First-principles data

- ordered Hf₀.₅Zr₀.₂₅Ti₀.₂₅Cl₃ in P3̄1m, #162: PBE+D3(BJ) density of states within about 0.4 eV of the Fermi energy 0.304 states/eV per atom
- Sn₂PtSSe₅ in Cm, #8: DFT (PBE) (remark: doubtful) me* 0.47 m0
- ordered GeSe₀.₇₅S₀.₂₅, nanosheet: MACE-MPA-0 (machine-learned potential) (remark: doubtful: it relaxed to a cell whose proportions differ from the given one's by over 8%) formation energy per atom -0.22 eV atom⁻¹
- Al₂GeSiO₇ in Cm, #8, (0 1 0) facet, 7.8 Å slab: PBE0@PBE conduction band minimum below the vacuum level 3.54 eV
- CsICl2 in R-3m, Te substituting for I, 1 in 8: MS2 total spin moment per cell 1 μ_B, maximum local spin moment 0.406 μ_B
- BeZnO2 in P3m1, (11-20) surface, 8.9 Å film: optB86b-vdW calculated smallest valence-to-conduction band gap at the same k-point 2.378 eV
- 6R-CaSi₂ in R3̄m, #166, neutral Si monovacancy (V_Si) (site 2 of 2), Si-rich limit, 24-atom supercell: DFT (PBE) formation energy E_f 2.27 eV
- Fe-Ni compound Fe₃Ni₅ in Amm2, #38: DFT (PBE) (remark: doubtful: it includes the strain energy of another functional's geometry) formation energy per atom 0.01 eV atom⁻¹